{"compound": "Na4WSe4S", "space_group": "Pnma", "method": "r2SCAN+rVV10", "ρ [g/cm³]": 4.11, "energy relative to the most stable decomposition products [meV/atom]": 56, "cohesive energy of the solid [eV per atom]": 3.63}
{"compound": "cubic NiCo3", "space_group": "Fm-3m, no. 225", "system": "double counting: fixed, bands: pbesol, kelvin: 600", "method": "PBEsol+DMFT at 600 K with a fixed double counting", "magnetic-ion PDOS normalized to the total DOS at the poorer DMFT gap edge (0 when the gap is absent or determined by a wide band) [%]": 0.00, "DMFT average long-lived local moment per Co atom [μ_B]": 1.19}
{"compound": "monoclinic VFe3S4", "space_group": "Cc, no. 9", "method": "r2SCAN+rVV10", "incompressibility [GPa]": 90}
{"compound": "monoclinic MnGeO5B", "space_group": "P2_1/c, no. 14", "method": "r2SCAN+U", "remark": "the magnetic order is undecided", "maximum local magnetic moment [μ_B]": 3.43, "saturation magnetization [T]": 0.64, "ferromagnetic stabilization energy relative to the lowest competing magnetic order [meV per magnetic atom]": 0.0}
{"compound": "orthorhombic K2[B(OH)3](C4H2O4)", "space_group": "P2_12_12_1, no. 19", "method": "r2SCAN meta-GGA", "shear modulus of elasticity [GPa]": 9, "Young modulus [GPa]": 24}
{"compound": "tetragonal Ga6Se", "space_group": "P4/mmm, no. 123", "method": "r2SCAN meta-GGA", "average volume per atom [Å³/atom]": 20.4}
{"compound": "monoclinic OsYO4", "space_group": "P2/c, no. 13", "method": "r2SCAN meta-GGA", "shear modulus of elasticity [GPa]": 57, "Young modulus [GPa]": 152}
{"compound": "Cs2MoCl6", "space_group": "Fm-3m", "method": "r2SCAN+U+rVV10", "calculated smallest valence-to-conduction band separation at the same k-point [eV]": 1.37}